Crystal	Symmetry	System	Theory	Remark	Result
amorphous InGaZnO4 of low density (5.53 g/cm³)	-	O atom (neighbours Ga at 1.82 Å (which has 4 O), Zn at 1.94 Å (4 O), Zn at 2.00 Å (4 O), Zn at 2.27 Å (4 O); 2.47 Å from the defect) at interstitial H (charge 0; as H on metal; nearest metals Zn at 1.8 Å, Zn at 1.8 Å, Zn at 2.5 Å, Zn at 2.6 Å and Ga at 2.8 Å)	HSE06 on r2SCAN geometries	a learned potential made the glass; the structure isn't a minimum in HSE06; this form is never the stable one in HSE06	atomic s spin population ρs in the PAW sphere 0.005 electrons; α minus β p-electron population in the atom's PAW sphere 0.100 electrons
amorphous HfO2 with 6.7 OH per nm²	-	surface Hf atom (bonded to 7 O; 2.5 Å below the adsorbate-free surface's top heavy atom) beside intact adsorbed AlMe3, coverage 0.84 per nm²	PBEsol ΔSCF on r2SCAN+rVV10 geometries	its lab check passed, but had no case like this; one small patch, and a learned potential made the glass; a bond of the surface opens; less sure for a transition metal in a compound	Hf 4f7/2 core-level shift with respect to the substrate line 0.56 eV
gas-phase dissociative ionization e⁻ + Ta(O)H(OiPr)2 → TaH(OiPr)2 + O⁺ + 2 e⁻	-	-	B2GP-PLYP-D3(BJ)//ωB97X-D3(BJ)	not checked against measurements; a ground state's spin is unsure	thermochemical threshold at 0 K 22.26 eV
gamma-InSe	R3m	point defect Sn_Se, Wyckoff 3a site, 3-fold coordinated by In, mean neighbour distance 2.65 Å	DD-RSH-CAM	-	luminescence band width at 300 K for capture of a hole by the defect with charge -1 0.24 eV
corundum (Al2O3)	-	Si_Al-V_Al pair, charge -1, spin 1/2, about C1 symmetry, nucleus: Al with 6 O at 1.91 to 1.93 Å, part of the defect, 3.75 Å from the atom with the most spin	r2SCAN on HSE06 geometries	the isotropic part lacks core polarization	isotropic hyperfine parameter a for ²⁷Al -0.58 MHz; axial part b of the aluminum-27 hyperfine interaction (A∥ = A_iso + 2b) 0.32 MHz
amorphous SiO2 with 4.1 OH per nm²	-	reaction [C4H10O2Si]H* + MoCl5 → [C4H10O2Si]MoCl4* + HCl at a full inhibitor layer of butyltrihydroxysilane (bound by Si(nBu)(OH)3 + H* → SiC4H11O2* + H2O; 2.8 per nm²), less one molecule per cell,, 1.45 nm² cell, gas at 10 Pa	transition-state theory on HSE06-D3(BJ)//r2SCAN+rVV10	not checked against measurements; an unconfirmed saddle; one patch of a glass that a learned potential made; the separated products may be too high; the slab has a lower form; with estimated vibrations	log10 of the net turnover frequency in s⁻¹ at 250 °C, neglecting competing reactions 2.5; log10 of the net turnover frequency in s⁻¹ at 400 °C, neglecting competing reactions 1.9; log10 of the net turnover frequency in s⁻¹ at 550 °C, neglecting competing reactions 1.5
dissociative electron capture by gaseous WSCl3 to give WCl3⁻ and atomic sulfur	-	-	r2SCAN-D4//ωB97X-D3(BJ)	not checked against measurements	thermochemical threshold at 0 K 3.44 eV
otherwise H-covered Si(110)	-	reaction Si2H6(g) → SiH3* + SiH3* (dissociative adsorption) at two bonded surface atoms (bare Si and bare Si), 1.25 nm² cell	r2SCAN+rVV10	-	ZPE shift of the forward reaction barrier, from the adsorbed state -0.06 eV; zero-point energy correction to the transition-state energy relative to the separated reactants -0.03 eV; ZPE correction to the adsorption energy of the unreacted adsorbed state 0.03 eV; difference in zero-point energy between the product and the separated reactants (product minus reactants) 0.08 eV
Ni at the Ir(111)/TiN(111) coincidence interface with Ti-terminated TiN	-	area per solute 1.02 nm², supercell with 16:13 surface cells, rotation angle 13.9°, in-plane strains in TiN of 0.8% and 0.8%	DFT (PBEsol)	not checked against measurements; an idealized interface, with no sites tried inside the TiN	solute segregation energy to the lowest-energy site from a substitutional site in bulk Ir (negative if bound) -0.23 eV
third transition state in the aqueous cleavage of the Si-H bond of SiH(SiH3)2-H (a cluster model of silicon) by OH⁻	-	4 further explicit waters, etchant at 1 mol/L, associative path; at this point: H transfer	ωB97M-V/SMD//B3LYP-D4	-	charge of the central Si in Knizia's intrinsic atomic orbital scheme 0.69 e; intrinsic atomic orbital (IAO) charge of the departing hydrogen -0.44 e
Ru	P6_3/mmc	point defect P_i, P_P2 = 1 bar, solid solution only, compounds not considered	PBEsol on rescaled r2SCAN geometries	not checked against measurements; the small cell strains the interstitial, raising its energy	log10 of the equilibrium concentration of dissolved P in atoms per host atom at 100 °C -37.6; log10 of the equilibrium concentration of dissolved P in atoms per host atom at 400 °C -23.2; log10 of the equilibrium concentration of dissolved P in atoms per host atom at 800 °C -16.4
gas-phase elimination of an atomic chlorine anion from SiH2Cl⁻ to leave SiH2	-	-	ωB97M-V//ωB97X-D3(BJ)	not checked against measurements	energy of dissociation at 0 K 1.94 eV
amorphous In-Ga-Zn oxide (In:Ga:Zn = 1:3:2)	-	O atom (bonded to 2 Ga and 1 Zn; 3.07 Å from the defect) at an O vacancy (charge 0; the missing O was bonded to 2 Ga and 1 Zn; nearest metals Ga at 1.5 Å, Ga at 1.8 Å, Zn at 2.7 Å, Ga at 3.4 Å and Zn at 3.5 Å)	DFT (r2SCAN)	not checked against measurements; a learned potential made the glass; with the core hole its sign may differ	O 1s BE shift (initial state only) vs. mean O BE of the defect-free film -0.18 eV; change in the atom's initial-state O 1s binding energy on introducing the defect 0.31 eV
elementary step CHCCCHCHC* + * → CCHCHC* + CHC* on Rh(211)	-	-	optB88-vdW//rev-vdW-DF2	the same calculation in rev-vdW-DF2 missed its lab check	activation energy from the adsorbed reactant 1.18 eV
aqueous [WOF3(OH)(H2O)]	-	distorted octahedral, singlet	B3LYP-D4/C-PCM with no outer waters	-	oxygen–hydrogen bond length for the most positive hydrogen 0.973 Å; ZPVE 125.0 kJ/mol; coordination number of the W center 6
AlN	-	point defect Re_Al, neutral charge state	DFT (r2SCAN)	-	on-site force constant of Re along the softest direction 13.0 eV/Å²; Re self-force constant in the principal direction of intermediate stiffness 36.9 eV/Å²; on-site spring constant k_max of rhenium in the direction of greatest stiffness 36.9 eV/Å²
the Σ7 (321)[-111] symmetric tilt grain boundary in fcc Cu	-	-	DFT (r2SCAN)	-	radius of the largest sphere that contains no nucleus 1.97 Å
gas-phase dissociation MoOCl(OtBu) → MoOCl + OtBu	-	-	r2SCAN-D4//ωB97X-D3(BJ)	not checked against measurements	ΔE_diss(0 K) 4.18 eV
the gas-phase dissociation ScCl3(SMe2) → ScCl2(SMe2) + Cl	-	-	r2SCAN-D4//ωB97X-D3(BJ)	not checked against measurements	ΔE_diss(0 K) 5.40 eV
polar orthorhombic (Pca21) Hf0.5Zr0.5O2 with Ca on 6.25% of the cation sites and W on 6.25% of the cation sites	-	stress-free, one quasi-random Hf14Zr14Ca2W2O64 cell, single domain, axis 1 the long one and 3 along the polarization as counted from fluorite	DFT (r2SCAN)	not checked against measurements	second-order elastic constant C44 84 GPa; second-order elastic constant C55 77 GPa; second-order elastic constant C66 115 GPa
amorphous InGaZnO_x (In/Ga/Zn molar ratio 5/1/3)	-	O atom (bonded to 2 In and 2 Zn; 3.40 Å from the defect) at interstitial H (charge +1; as a hydroxyl; nearest metals Zn at 2.2 Å, Ga at 2.5 Å, In at 2.7 Å, In at 2.7 Å and In at 2.7 Å)	HSE06 on r2SCAN geometries	such values missed their lab check; a learned potential made the glass; the structure isn't a minimum in HSE06; the sign means little, as η is near 1	¹⁷O quadrupolar coupling constant C_Q 2.28 MHz
bare molybdenum(110)	-	MoCl5 adsorbed on a full inhibitor layer of acetone (bound by acetone → C3H5O* + ½ H2; 4.6 per nm²), 1.54 nm² surface unit cell	optB88-vdW//r2SCAN+rVV10	not checked against measurements; the adsorbed precursor is ionized, so this holds only at about one per cell	molecular adsorption energy (negative if bound) -1.68 eV
B substituting for the Si atom at a dangling-bond site (three Si back bonds) near the HfO2/Si(001) interface	-	d = 0.6 Å into Si, interface 1: upper Si(001)/HfO2	DFT (r2SCAN)	one site in one model; one charge is only metastable; the same calculation in HSE06 missed its lab check	(-1/-2) charge transition level above the Si VBM 1.28 eV
amorphous In-Ga-Zn oxide (In:Ga:Zn = 2:1:1)	-	O atom (bonded to 1 In, 1 Ga and 2 Zn; 3.05 Å from the defect) at an O vacancy holding one H (charge +1; as H on metal; the missing O was bonded to 2 In and 2 Zn; nearest metals Zn at 2.0 Å, In at 2.2 Å, In at 2.2 Å, Zn at 2.5 Å and Zn at 3.5 Å)	DFT (r2SCAN)	not checked against measurements; a learned potential made the glass; without the cell's charged background, about 0.2 eV higher per unit of positive charge; with the core hole its sign may differ	O 1s BE shift (initial state only) vs. mean O BE of the defect-free film -0.07 eV; change in the atom's initial-state O 1s binding energy on introducing the defect 0.12 eV